r2SCAN+SOC run on AlGa2PSb2 in #8 finished: density of states within about 0.4 eV of the Fermi level = 0.038 states/eV per atom